Calculated properties

SnGeTe₂ (Cm, monoclinic), (0 1 0) surface, 8.6 Å film; HSE06; calculated electronic band gap 0.81 eV
MgHgGeSe₄ (C2, monoclinic); HSE06+D3(BJ); calculated electronic band gap 1.65 eV